{"formula": "YScCu4", "sg": "Immm", "xc": "r2SCAN meta-GGA", "mean Y Bader volume [Å^3]": 15.2, "mean Sc Bader volume [Å^3]": 11.7, "mean Cu Bader volume [Å^3]": 18.6}
{"formula": "Pt₅FeV₄", "sg": "P4/mmm", "xc": "r2SCAN meta-GGA", "mean V Bader volume [Å^3]": 9.7, "mean Fe Bader volume [Å^3]": 10.4, "mean Pt Bader volume [Å^3]": 18.1}
{"formula": "Al₃Ga₄Ba", "sg": "P4/mmm", "xc": "r2SCAN meta-GGA", "mean Ba Bader volume [Å^3]": 26.3, "mean Ga Bader volume [Å^3]": 24.5, "mean Al Bader volume [Å^3]": 16.0}
{"formula": "MnFe2Cl6", "sg": "Ibam", "xc": "r²SCAN+U+rVV10", "mean Mn Bader volume [Å^3]": 13.8, "mean Fe Bader volume [Å^3]": 11.2, "mean Cl Bader volume [Å^3]": 27.2}
{"formula": "Pb2Cu(BO3)2", "sg": "P21/c", "xc": "r²SCAN+U", "mean Pb Bader volume [Å^3]": 20.9, "mean Cu Bader volume [Å^3]": 11.0, "mean B Bader volume [Å^3]": 1.6, "mean O Bader volume [Å^3]": 13.9}
{"formula": "Sn₂Ga₃Co₅", "sg": "Cmcm", "xc": "r2SCAN meta-GGA", "mean Co Bader volume [Å^3]": 12.8, "mean Ga Bader volume [Å^3]": 14.3, "mean Sn Bader volume [Å^3]": 17.9}
{"formula": "ScZnGa", "sg": "P63mc", "xc": "r2SCAN meta-GGA", "mean Sc Bader volume [Å^3]": 11.9, "mean Zn Bader volume [Å^3]": 18.5, "mean Ga Bader volume [Å^3]": 21.8}
{"formula": "MnPb₈Si₆O₂₁", "sg": "R3̄c", "xc": "r²SCAN+U", "mean Pb Bader volume [Å^3]": 24.0, "mean Mn Bader volume [Å^3]": 10.5, "mean Si Bader volume [Å^3]": 2.8, "mean O Bader volume [Å^3]": 15.1}
{"formula": "TaCaCsS₄", "sg": "P2₁/m", "xc": "r²SCAN+rVV10", "mean Cs Bader volume [Å^3]": 38.9, "mean Ca Bader volume [Å^3]": 14.1, "mean Ta Bader volume [Å^3]": 14.0, "mean S Bader volume [Å^3]": 34.6}
{"formula": "Sr₂GeS₄", "sg": "Ama2", "xc": "r²SCAN+rVV10", "mean Sr Bader volume [Å^3]": 19.3, "mean Ge Bader volume [Å^3]": 12.5, "mean S Bader volume [Å^3]": 31.7}
{"formula": "ZnMgNI", "sg": "Pnma", "xc": "r2SCAN meta-GGA", "mean Mg Bader volume [Å^3]": 6.4, "mean Zn Bader volume [Å^3]": 14.8, "mean N Bader volume [Å^3]": 19.5, "mean I Bader volume [Å^3]": 42.5}
{"formula": "Ni₃Na₃IO₈", "sg": "R3̄m", "xc": "r²SCAN+U", "mean Na Bader volume [Å^3]": 8.0, "mean Ni Bader volume [Å^3]": 9.6, "mean I Bader volume [Å^3]": 8.4, "mean O Bader volume [Å^3]": 13.9}
{"formula": "AuPd₂Zr₂", "sg": "Cmcm", "xc": "r2SCAN meta-GGA", "mean Zr Bader volume [Å^3]": 13.7, "mean Pd Bader volume [Å^3]": 19.6, "mean Au Bader volume [Å^3]": 24.9}
{"formula": "BiSn₈", "sg": "I4/mmm", "xc": "r2SCAN meta-GGA", "mean Sn Bader volume [Å^3]": 27.4, "mean Bi Bader volume [Å^3]": 30.0}
{"formula": "Sn₄Cu₃PtCa₂", "sg": "P4̄m2", "xc": "r2SCAN meta-GGA", "mean Ca Bader volume [Å^3]": 15.0, "mean Pt Bader volume [Å^3]": 26.5, "mean Cu Bader volume [Å^3]": 18.3, "mean Sn Bader volume [Å^3]": 25.7}
{"formula": "ordered Rb₀.₅Na₂.₅P", "sg": "Immm", "xc": "r²SCAN+rVV10", "mean Rb Bader volume [Å^3]": 36.4, "mean Na Bader volume [Å^3]": 13.4, "mean P Bader volume [Å^3]": 66.9}
{"formula": "Ga₄RuNi₂Y", "sg": "R3̄m", "xc": "r2SCAN meta-GGA", "mean Y Bader volume [Å^3]": 16.8, "mean Ni Bader volume [Å^3]": 14.4, "mean Ru Bader volume [Å^3]": 16.2, "mean Ga Bader volume [Å^3]": 15.8}
{"formula": "TiZrN", "sg": "Pmmn", "xc": "r2SCAN meta-GGA", "mean Zr Bader volume [Å^3]": 20.0, "mean Ti Bader volume [Å^3]": 11.4, "mean N Bader volume [Å^3]": 11.9}
{"formula": "Tc₆Cs₄Se₁₃", "sg": "C2/c", "xc": "r²SCAN+rVV10", "mean Cs Bader volume [Å^3]": 37.3, "mean Tc Bader volume [Å^3]": 13.5, "mean Se Bader volume [Å^3]": 31.3}
{"formula": "IrKCs₂I₆", "sg": "Fm3̄m", "xc": "r²SCAN+rVV10", "mean Cs Bader volume [Å^3]": 42.9, "mean K Bader volume [Å^3]": 20.1, "mean Ir Bader volume [Å^3]": 18.2, "mean I Bader volume [Å^3]": 49.2}
{"formula": "Al₇Pd₂La₃", "sg": "R3̄m", "xc": "r2SCAN meta-GGA", "mean La Bader volume [Å^3]": 23.0, "mean Pd Bader volume [Å^3]": 26.2, "mean Al Bader volume [Å^3]": 17.7}
{"formula": "P5N5Br10", "sg": "P-1", "xc": "r²SCAN+rVV10", "mean P Bader volume [Å^3]": 6.6, "mean N Bader volume [Å^3]": 18.0, "mean Br Bader volume [Å^3]": 37.7}
{"formula": "AlMn₅Sc₂B₂", "sg": "P4/mbm", "xc": "r2SCAN meta-GGA", "mean Sc Bader volume [Å^3]": 10.5, "mean Mn Bader volume [Å^3]": 14.4, "mean Al Bader volume [Å^3]": 14.4, "mean B Bader volume [Å^3]": 11.3}
{"formula": "TiNbWZn", "sg": "P4mm", "xc": "r2SCAN meta-GGA", "mean Ti Bader volume [Å^3]": 10.7, "mean Nb Bader volume [Å^3]": 15.6, "mean W Bader volume [Å^3]": 21.0, "mean Zn Bader volume [Å^3]": 17.2}